Simulation summary

LaPt5 (space group R3m) | r2SCAN | ΔE_f: -0.65 eV per atom